Calculations on In2GaAlO6 [#187] (under uniaxial strain of -0.8% in the [0001] direction) with PBEsol+D3(BJ) yield an electron effective mass of 0.21 m0.
Calculations on SiS2-type BeCl2 with r²SCAN+D3(BJ) yield an electron effective mass of 0.61 m0.
With revPBE, we obtain for CdZnS2 [#156] (+1.2% biaxial strain parallel to (10-10)) an electron effective mass of 0.15 m0.
Calculations on YLuTa2O8 [#5] with r2SCAN (remark: doubtful) yield an electron effective mass of 1.42 m0.
Calculations on Mg6S3Se2Te [#156] with PBE yield an electron effective mass of 0.23 m0.
With PBEsol, we obtain for AlYO3 [#156] an electron effective mass of 0.39 m0.
Calculations on HfSiO4 [#113] (at 5 GPa) with PBEsol yield an electron effective mass of 1.58 m0.
With PBE, we obtain for Mg2HfTiO6 [Pmm2] an electron effective mass of 0.50 m0.
With WC, we obtain for BN [F-43m] (at 3 GPa) an electron effective mass of 0.38 m0.
Experiment gives unstrained SiC (zincblende, F-43m) an electron mass of 0.31 m_e. With SCAN, we obtain for 3C-SiC [F-43m] (-0.5% uniaxial strain along [001]) (remark: doubtful: the result may have an error that comes from the set-up or the analysis) an electron effective mass of 0.29 m0.
Calculations on Zn5S3SeTe [Imm2] (-0.5% biaxial strain in the (001) plane) with WC yield an electron effective mass of 0.13 m0.
Calculations on TaNbO5 [#26] with PBE (remark: doubtful) yield an electron effective mass of 0.79 m0.
With rVV10, we obtain for GeBiSb3Te7 [#156] (remark: doubtful: the gap is so narrow that the bands may be inverted) an electron effective mass of 0.10 m0.
With RPBE, we obtain for Ta2O5 [#65] (+4.5% biaxial strain parallel to (001)) (remark: doubtful) an electron effective mass of 0.42 m0.
Calculations on Ge3Si3N8 [#6] with LDA (remark: doubtful) yield an electron effective mass of 0.47 m0.
With PBE, we obtain for Cu2TaNbS6 [Pmc21] an electron effective mass of 1.06 m0.
Calculations on GaAl2SbAs2 [I-4m2] (at 6 GPa) with LDA yield an electron effective mass of 0.32 m0.
With r2SCAN, we obtain for In2GaScN4 [#6] (fixed In2GaAlN4 cell) an electron effective mass of 0.22 m0.
With WC, we obtain for B4 MgO (fixed ZnO cell) an electron effective mass of 0.34 m0.
With r2SCAN, we obtain for CsBiNb2O7 [#123] an electron effective mass of 0.57 m0.
Calculations on Hf2SnSiO8 [#35] (-0.75% biaxial strain parallel to (010)) with PBE yield an electron effective mass of 0.45 m0.
Calculations on β-Y2Si2O7 [C2/m] (+3% uniaxial strain along [001], other dimensions held) with PBEsol yield an electron effective mass of 0.49 m0.
Calculations on AlSc3O6 [#146] (under uniaxial strain of -3% in the [0001] direction) with AM05 (remark: doubtful) yield an electron effective mass of 2.80 m0.
With r2SCAN, we obtain for Th2N2Te [#139] an electron effective mass of 0.57 m0.
With LDA, we obtain for ScLuO3 [#156] an electron effective mass of 0.98 m0.
With r2SCAN, we obtain for BaMg2P2 [#164] (+2.25% (0001) biaxial strain, out-of-plane dimension fixed) an electron effective mass of 0.40 m0.
With PBE, we obtain for Ba2ZrTiO6 [P4mm] (-3.6% biaxial strain in the (001) plane, other dimensions held) (remark: doubtful) an electron effective mass of 0.66 m0.
With PBE, we obtain for Ag2HfMoO6 [#148] an electron effective mass of 0.48 m0.
With PBE, we obtain for Hg2B2O5 [#2] an electron effective mass of 0.94 m0.
Calculations on Sn3SiGe5C9 [#157] (+2% (0001) biaxial strain, out-of-plane dimension fixed) with GLLB-SC yield an electron effective mass of 0.34 m0.
Calculations on Cd2ZnSeTe2 [#156] (-0.75% biaxial strain parallel to (0001)) with PBEsol yield an electron effective mass of 0.05 m0.
With PBEsol, we obtain for Li2Pb2Mg2O5 [#164] (remark: doubtful: the gap is so narrow that the bands may be inverted) an electron effective mass of 0.47 m0.